Simulation summary

Within DFT-PBEsol, tetragonal Pt$_{12}$CrMg$_{3}$ (space group P4/mmm, no. 123) is found to have an electronic density of states near the Fermi level (within about 0.4 eV) of 0.823 states/eV per atom, a spin polarization ratio near the Fermi energy of 16.32 % and a maximum site-projected spin moment of 2.232 μB.